* single Sc-for-Ti substitution 3.1 Å under the mixed Si–Ti termination of TiSi(210), axes b < c < a: BEEF-vdW on rescaled rev-vdW-DF2 geometries (remark: the same calculation in rev-vdW-DF2 missed its lab check on pure metals) ΔE_sub (Sc from Sc(s), Ti to Ti(s)) 0.18 eV, impurity segregation energy, E(this site) − E(same site type 5.1 Å deep) -0.06 eV